Calculated properties

Within HSE06, a Ga-site vacancy close to the interface of SiO2 on the polar GaN faces (0.6 Å into GaN from interface 1, Ga-polarity (0001) face of GaN touching SiO2, 3 bonds to N and 1 to O) (remark: one site in one model; includes a wider rearrangement of the stack; the carrier is trapped on other atoms nearby; this method missed its lab check) is found to have an effective correlation energy U_eff at charge state +1 of 2.35 eV.